Calculated properties

HSE06 hybrid DFT run on InTe2 [P-3m1] finished: density of states within about 0.2 eV of the Fermi energy = 0.479 states/eV per atom, average Fermi velocity = 8.769 10⁵ m/s, G_VRH = 13.10 GPa, VRH-averaged elastic modulus E = 36.15 GPa, c11 = 79.38 GPa, c12 = 37.65 GPa
DFT (PBEsol) run on Eu2AgAuAs2 [P-6m2], +3% uniaxial strain along [1-100], other dimensions held finished: density of states within about 0.2 eV of the Fermi energy = 1.507 states/eV per atom, spin polarization near the Fermi level = 96.28 %, max. atomic spin moment ms = 6.578 μ_B, ΔE vs. the undeformed cell = 8.216 meV/atom, stress along the uniaxial loading direction (positive for tension) = 3.981 GPa
r²SCAN+SOC run on Ta3VCo2 [Fmm2], +1.5% uniaxial strain along [001] finished: density of states within about 0.2 eV of the Fermi energy = 0.892 states/eV per atom
optPBE-vdW run on Co2Pd2Ni [I4mm] finished: density of states within about 0.2 eV of the Fermi energy = 1.104 states/eV per atom, spin polarization near the Fermi level = -63.13 %, max. atomic spin moment ms = 1.753 μ_B
DFT (PBEsol) run on IrCo4Ni2 [R3m] finished: density of states within about 0.2 eV of the Fermi energy = 1.217 states/eV per atom, spin polarization near the Fermi level = -42.69 %, max. atomic spin moment ms = 1.678 μ_B
DFT (PBEsol) run on Ti6CoPd [Pm-3] finished: density of states within about 0.2 eV of the Fermi energy = 1.435 states/eV per atom
DFT-LDA run on V2ReS6 [Cm], -0.75% uniaxial strain along [010] finished: density of states within about 0.2 eV of the Fermi energy = 0.430 states/eV per atom
r2SCAN meta-GGA run on Fe5RhNi2 [I4/mmm] finished: density of states within about 0.2 eV of the Fermi energy = 0.841 states/eV per atom, spin polarization near the Fermi level = -66.05 %, max. atomic spin moment ms = 2.887 μ_B
HSE06 hybrid DFT run on Ti3Si5Ge [C2] finished: density of states within about 0.2 eV of the Fermi energy = 0.324 states/eV per atom
r²SCAN-L run on LuCoAl2 [Cmcm] finished: density of states within about 0.2 eV of the Fermi energy = 0.651 states/eV per atom
HSE06 hybrid DFT run on MgIr2Ga2 [P4/mbm] finished: density of states within about 0.2 eV of the Fermi energy = 0.195 states/eV per atom
DFT (PBEsol) run on alpha-tantalum hemicarbide [P-3m1], +3% biaxial strain in the (11-20) plane finished: density of states within about 0.2 eV of the Fermi energy = 0.221 states/eV per atom, ΔE vs. the undeformed cell = 38.78 meV/atom, average in-plane stress (tensile positive) = 14.88 GPa
DFT (PBEsol) run on GeSiC [I41md] finished: density of states within about 0.2 eV of the Fermi energy = 0.239 states/eV per atom
DFT (PBEsol) run on Hf4WMn5 [P4/mmm] (remark: doubtful) finished: density of states within about 0.2 eV of the Fermi energy = 0.902 states/eV per atom, max. atomic spin moment ms = 0.882 μ_B
optB86b-vdW run on Ta4AuC2As [P-6m2], -1.6% biaxial strain in the (0001) plane finished: density of states within about 0.2 eV of the Fermi energy = 0.428 states/eV per atom
r2SCAN meta-GGA run on Ag4CuIn5 [P3m1] finished: density of states within about 0.2 eV of the Fermi energy = 0.331 states/eV per atom
rev-vdW-DF2 run on Nb3Mo2Cu [P4/mmm] finished: density of states within about 0.2 eV of the Fermi energy = 0.855 states/eV per atom
r²SCAN+rVV10 run on Ir2Cu2Al3 [I4mm], on the lattice of Co2Cu2Al3 finished: density of states within about 0.2 eV of the Fermi energy = 0.195 states/eV per atom
vdW-DF-cx run on Nb2CSe2 [R-3m], on the lattice of Nb2CS2 finished: density of states within about 0.2 eV of the Fermi energy = 0.242 states/eV per atom
AM05 run on Li4MnTe4 [I-42m] finished: density of states within about 0.2 eV of the Fermi energy = 0.412 states/eV per atom, spin polarization near the Fermi level = 99.62 %, max. atomic spin moment ms = 3.268 μ_B
DFT (PBEsol) run on TiFe2Cd [P4/mmm] (remark: doubtful) finished: density of states within about 0.2 eV of the Fermi energy = 0.820 states/eV per atom, average Fermi velocity = 1.962 10⁵ m/s, spin polarization near the Fermi level = -56.51 %, G_VRH = 64.92 GPa, VRH-averaged elastic modulus E = 167.2 GPa, c11 = 178.9 GPa
DFT (PBEsol) run on MnAu4Cd3 [I4/mmm] finished: density of states within about 0.2 eV of the Fermi energy = 0.282 states/eV per atom, spin polarization near the Fermi level = -5.89 %, max. atomic spin moment ms = 3.887 μ_B, magnetocrystalline anisotropy energy (positive for an easy axis) = -0.219 meV/atom, magnetocrystalline anisotropy energy density (positive for an easy axis) = -1.984 MJ/m³, local orbital moment on the most magnetic species = -0.011 μ_B
HSE06 hybrid DFT run on AlB2-type titanium diboride, +1.12% shear strain between [1-100] and [11-20] finished: density of states within about 0.2 eV of the Fermi energy = 0.099 states/eV per atom, ΔE vs. the undeformed cell = 1.051 meV/atom, shearing stress = 3.600 GPa
r2SCAN meta-GGA run on EuCu2Al3 [P6/mmm] (remark: doubtful) finished: density of states within about 0.2 eV of the Fermi energy = 0.905 states/eV per atom
HSE06 hybrid DFT run on MgLa2Cu3Al4 [P-4m2], -3.6% biaxial strain in the (100) plane, other dimensions held finished: density of states within about 0.2 eV of the Fermi energy = 0.479 states/eV per atom
PBEsol+SOC run on Ir8Ag [I4/mmm] finished: density of states within about 0.2 eV of the Fermi energy = 1.082 states/eV per atom
AM05 run on Pt3Zn4 [R-3m] finished: density of states within about 0.2 eV of the Fermi energy = 0.362 states/eV per atom
vdW-DF3-opt2 run on PbCdSnTe3 [P3m1], +2.4% biaxial strain in the (0001) plane finished: density of states within about 0.2 eV of the Fermi energy = 0.058 states/eV per atom, ΔE vs. the undeformed cell = 5.546 meV/atom, average in-plane stress (tensile positive) = 1.336 GPa
SG4 run on rock-salt gallium phosphide finished: density of states within about 0.2 eV of the Fermi energy = 0.514 states/eV per atom, average Fermi velocity = 8.347 10⁵ m/s
r2SCAN meta-GGA run on TiMnRu2 [P4/mmm] finished: density of states within about 0.2 eV of the Fermi energy = 0.463 states/eV per atom, average Fermi velocity = 4.463 10⁵ m/s, spin polarization near the Fermi level = 59.05 %, max. atomic spin moment ms = 3.435 μ_B
r2SCAN meta-GGA run on MgPd4Cu4 [I4/mmm] finished: density of states within about 0.2 eV of the Fermi energy = 0.327 states/eV per atom
HSE06+D3(BJ) run on 1T-niobium diselenide, -2.4% uniaxial strain along [1-100] finished: density of states within about 0.2 eV of the Fermi energy = 0.473 states/eV per atom, average Fermi velocity = 5.693 10⁵ m/s